formula & system & theory & remark & result \\
\hline
hydrolytic Si–N scission by the acid H$_{3}$O⁺(aq) in a Si(NH$_{2}$)(OH)$_{2}$-NH$_{2}$ cluster representing silicon nitride & 3 added explicit waters, c(etchant) = 1 mol/L, along the associative path & ωB97M-V/SMD//B3LYP-D4 & this method missed its lab check; the change with temperature is unreliable; ωB97M-V's Si-N barriers are far below those from measured etch rates & Gibbs energy of activation at 80 °C taken as the largest increase from the reactants or any preceding minimum 28.4 kJ/mol; log10 of the reaction rate per bond in 1/s from the Eyring equation at 80 °C with 1 M etchant 8.7; Gibbs energy of activation at 160 °C taken as the largest increase from the reactants or any preceding minimum 28.3 kJ/mol; log10 of the reaction rate per bond in 1/s from the Eyring equation at 160 °C with 1 M etchant 9.5 \\
the aqueous cleavage of the In-O bond of In(OH)2(H2O)-OZn(OH)(H2O)2 (a cluster model of an oxide of In, Ga, Zn or Sn, such as IGZO or ITO) by H3PO4 & 3 further explicit waters, etchant at 1 mol/L, a path on which the metal first binds the new group & ωB97M-V/SMD//B3LYP-D4 & this method missed its lab check; the change with temperature is unreliable; the metal has fewer neighbors than in many solids, so may react far more easily than its film; the metal may hold too few waters; ωB97M-V's barriers on metals are below measured ones; forms with a further bridge, which can be much lower, were left out & Gibbs energy of activation at 80 °C taken as the largest increase from the reactants or any preceding minimum 25.9 kJ/mol; log10 of the reaction rate per bond in 1/s from the Eyring equation at 80 °C with 1 M etchant 9.0; Gibbs energy of activation at 160 °C taken as the largest increase from the reactants or any preceding minimum 26.5 kJ/mol; log10 of the reaction rate per bond in 1/s from the Eyring equation at 160 °C with 1 M etchant 9.8 \\
reaction of HF with Ge(OH)$_{3}$–OSi(OH)$_{3}$ (model compound for oxidized SiGe) that cleaves the Ge–O linkage in aqueous solution & 3 added explicit waters, c(etchant) = 1 mol/L, along the associative path & ωB97M-V/SMD//B3LYP-D4 & this method missed its lab check; the change with temperature is unreliable & Gibbs energy of activation at 80 °C taken as the largest increase from the reactants or any preceding minimum 42.2 kJ/mol; log10 of the reaction rate per bond in 1/s from the Eyring equation at 80 °C with 1 M etchant 6.6 \\
Ga-Sb bond breaking by H2O in the water-solvated GaCl$_{2}$(H$_{2}$O)-SbH$_{2}$ cluster model of GaSb & extra explicit H2O: 3, medium: pure water, reaction: hydrolysis & ωB97M-V/SMD//B3LYP-D4 & this method missed its lab check; the change with temperature is unreliable; the metal has fewer neighbors than in many solids, so may react far more easily than its film; the metal may hold too few waters; ωB97M-V's barriers on metals are below measured ones & Gibbs energy of activation at 80 °C taken as the largest increase from the reactants or any preceding minimum 102.8 kJ/mol; log10 of the per-bond transition state theory rate in s⁻¹ at 80 °C in pure H2O -2.3; Gibbs energy of activation at 160 °C taken as the largest increase from the reactants or any preceding minimum 116.7 kJ/mol; log10 of the per-bond transition state theory rate in s⁻¹ at 160 °C in pure H2O -1.1 \\
aqueous cleavage of the In-N bond of [In(OH)3-NH2]⁻ (a cluster model of InN in an alkali) by acid hydrolysis with H3O⁺ & 3 extra explicit H2O, [etchant] = 1 M, hydrolysis pathway & ωB97M-V/SMD//B3LYP-D4 & this method missed its lab check; the change with temperature is unreliable; the metal has fewer neighbors than in many solids, so may react far more easily than its film; the metal may hold too few waters; ωB97M-V's barriers on metals are below measured ones & Gibbs energy of activation at 80 °C taken as the largest increase from the reactants or any preceding minimum 45.1 kJ/mol; log10 of the reaction rate per bond in 1/s from the Eyring equation at 80 °C with 1 M etchant 6.2; Gibbs energy of activation at 160 °C taken as the largest increase from the reactants or any preceding minimum 45.3 kJ/mol; log10 of the reaction rate per bond in 1/s from the Eyring equation at 160 °C with 1 M etchant 7.5 \\
breaking of the Si-N bond of the SiN_x model cluster Si(NHSiH$_{3}$)$_{2}$F-NHSiH$_{3}$ by the HF/H$_{3}$O⁺ pair in water & associative mechanism, 3 additional explicit waters, preformed etchant complex at 1 mol/L & ωB97M-V/SMD//B3LYP-D4 & this method missed its lab check; the change with temperature is unreliable; ωB97M-V's Si-N barriers are far below those from measured etch rates & Gibbs energy of activation at 80 °C taken as the largest increase from the reactants or any preceding minimum 39.7 kJ/mol; common logarithm of the transition-state theory (TST) rate per bond per second with 1 molar pre-associated etchant at 80 °C 7.0 \\
aqueous cleavage of the Si-Si bond of Si(OSiH3)(SiH3)(OH)-SiH3 (a cluster model of silicon with oxygen) by F⁻ & 3 added explicit waters, c(etchant) = 1 mol/L, along the associative path & ωB97M-V/SMD//B3LYP-D4 & this method missed its lab check; the change with temperature is unreliable & Gibbs energy of activation at 80 °C taken as the largest increase from the reactants or any preceding minimum 60.0 kJ/mol; log10 of the reaction rate per bond in 1/s from the Eyring equation at 80 °C with 1 M etchant 4.0 \\
aqueous Si-Si hydrolysis in SiGeSn modeled as the Si(SiH$_{3}$)(SnH$_{3}$)(OH)-SiH$_{3}$ cluster & direct reaction in pure water with 3 more waters included explicitly, no intermediate adduct & ωB97M-V/SMD//B3LYP-D4 & this method missed its lab check; the change with temperature is unreliable & Gibbs energy of activation at 80 °C taken as the largest increase from the reactants or any preceding minimum 125.5 kJ/mol; log10 of the per-bond transition state theory rate in s⁻¹ at 80 °C in pure H2O -5.7; Gibbs energy of activation at 160 °C taken as the largest increase from the reactants or any preceding minimum 139.6 kJ/mol; log10 of the per-bond transition state theory rate in s⁻¹ at 160 °C in pure H2O -3.9 \\
aqueous cleavage of the Si-H bond of Si(OSiH3)3-H (a cluster model of silicon's native oxide) by water (helped by NH3) & 3 added explicit waters, c(etchant) = 1 mol/L, along the associative path & ωB97M-V/SMD//B3LYP-D4 & this method missed its lab check; the change with temperature is unreliable & Gibbs energy of activation at 80 °C taken as the largest increase from the reactants or any preceding minimum 94.4 kJ/mol; log10 of the reaction rate per bond in 1/s from the Eyring equation at 80 °C with 1 M etchant -1.1 \\
hydrolytic Si–N scission by liquid H2O in a Si(NH$_{2}$)(OH)$_{2}$-NH$_{2}$ cluster representing silicon nitride & model with 3 extra explicit waters, reacting associatively in pure water & ωB97M-V/SMD//B3LYP-D4 & this method missed its lab check; the change with temperature is unreliable; ωB97M-V's Si-N barriers are far below those from measured etch rates & Gibbs energy of activation at 80 °C taken as the largest increase from the reactants or any preceding minimum 66.7 kJ/mol; log10 of the per-bond transition state theory rate in s⁻¹ at 80 °C in pure H2O 3.0; Gibbs energy of activation at 160 °C taken as the largest increase from the reactants or any preceding minimum 81.1 kJ/mol; log10 of the per-bond transition state theory rate in s⁻¹ at 160 °C in pure H2O 3.2 \\
reaction in water in which HF and H$_{3}$O⁺ jointly split the Ti–N bond of a TiF$_{3}$-NH$_{2}$ cluster mimicking an oxidized titanium nitride surface & 3 additional explicit water molecules, 1 M preassociated etchant, incoming ligand binds to the metal first & ωB97M-V/SMD//B3LYP-D4 & this method missed its lab check; the change with temperature is unreliable; the metal has fewer neighbors than in many solids, so may react far more easily than its film; the metal may hold too few waters; ωB97M-V's barriers on metals are below measured ones & Gibbs energy of activation at 80 °C taken as the largest increase from the reactants or any preceding minimum 63.0 kJ/mol; common logarithm of the transition-state theory (TST) rate per bond per second with 1 molar pre-associated etchant at 80 °C 3.6 \\
the aqueous oxidation of the Ge-Ge bond of GeF3-GeH3 (a cluster model of germanium) by H2O2 & 3 further explicit waters, etchant at 1 mol/L, multistep oxidation & ωB97M-V/SMD//B3LYP-D4 & this method missed its lab check; the change with temperature is unreliable; B3LYP-D4 and ωB97M-V disagree, so the saddle may be misplaced; ωB97M-V's barriers for Ge and SiGe are far above those from measured etch rates & Gibbs energy of activation at 80 °C taken as the largest increase from the reactants or any preceding minimum 97.8 kJ/mol; log10 of the reaction rate per bond in 1/s from the Eyring equation at 80 °C with 1 M etchant -1.6 \\
aqueous cleavage of the Si-N bond of Si(SiH3)(NH2)2-NHSiH3 (a cluster model of silicon-rich nitride) by OH⁻ & 3 added explicit waters, c(etchant) = 1 mol/L, along the associative path & ωB97M-V/SMD//B3LYP-D4 & this method missed its lab check; the change with temperature is unreliable; ωB97M-V's Si-N barriers are far below those from measured etch rates & Gibbs energy of activation at 80 °C taken as the largest increase from the reactants or any preceding minimum 62.7 kJ/mol; log10 of the reaction rate per bond in 1/s from the Eyring equation at 80 °C with 1 M etchant 3.6 \\
aqueous cleavage of the Si-N bond of Si(OH)3-NHSiH3 (a cluster model of silicon nitride) by H2O2 (keeping its O-O bond) & 3 added explicit waters, c(etchant) = 1 mol/L, along the associative path & ωB97M-V/SMD//B3LYP-D4 & this method missed its lab check; the change with temperature is unreliable; ωB97M-V's Si-N barriers are far below those from measured etch rates & Gibbs energy of activation at 80 °C taken as the largest increase from the reactants or any preceding minimum 102.8 kJ/mol; log10 of the reaction rate per bond in 1/s from the Eyring equation at 80 °C with 1 M etchant -2.3 \\
aqueous Si–Cl bond breaking by H2O with HF as promoter in Si(SiH$_{3}$)$_{3}$–Cl (cluster model for Si following halogen-based etching) & 3 added explicit waters, c(etchant) = 1 mol/L, along the associative path & ωB97M-V/SMD//B3LYP-D4 & this method missed its lab check; the change with temperature is unreliable; the vibrations don't confirm a saddle & Gibbs energy of activation at 80 °C taken as the largest increase from the reactants or any preceding minimum 44.5 kJ/mol; log10 of the reaction rate per bond in 1/s from the Eyring equation at 80 °C with 1 M etchant 6.3 \\
aqueous cleavage of the Si-O bond of Si(CH3)3-OSiH3 (a cluster model of a low-k organosilicate) by water (helped by H2PO4⁻) & 3 extra explicit H2O, [etchant] = 1 M, direct route, no adduct & ωB97M-V/SMD//B3LYP-D4 & this method missed its lab check; the change with temperature is unreliable & Gibbs energy of activation at 80 °C taken as the largest increase from the reactants or any preceding minimum 137.9 kJ/mol; log10 of the reaction rate per bond in 1/s from the Eyring equation at 80 °C with 1 M etchant -7.5; Gibbs energy of activation at 160 °C taken as the largest increase from the reactants or any preceding minimum 151.6 kJ/mol; log10 of the reaction rate per bond in 1/s from the Eyring equation at 160 °C with 1 M etchant -5.3 \\